Simulation summary

| Formula | Space group | System | Method | Result | experiment |
|---|---|---|---|---|---|
| Cu2GeSe3 | Cc | (010) surface plane, 5.9-Å-thick slab | SevenNet-0 (machine-learned potential) | specific surface energy 0.25 J/m^2 | - |
| fluorite-type SrF2 | - | (110) surface plane, 12.2-Å-thick slab | HSE06@PBE | ionization energy 8.26 eV | SrF2 (Fm-3m): ionisation energy = 10.96 eV (printed as work function, counted from valence band top) |
| wurtzite ZnSe | P63mc | (10-10) surface, 14.0 Å film | r²SCAN | electron affinity χ 3.78 eV | ZnSe (F-43m): electron affinity = 4.09 eV (approximate value) |
| AgHF2 | R-3m | (11-20) surface plane, 7.4-Å-thick slab | HSE03 | ionization energy 7.20 eV | - |